First-principles data

Q: What does r2SCAN-D4/SMD//B3LYP-D4 with no outer waters give for the aqueous conversion of [Mn(C6H5O7)(H2O)3] (octahedral, quintet, ligand bound by 1 alcohol O and 2 carboxyl O, protonated at carboxyl O) to [Mn(C6H5O7)(H2O)2] (square pyramidal, quintet, ligand bound by 1 alcohol O and 2 carboxyl O, protonated at carboxyl O) (balanced by liquid water; ligand, in any protonation state: citrate) (remark: not checked against measurements)?
A: The ΔG° at 25 °C is 15.7 kJ/mol.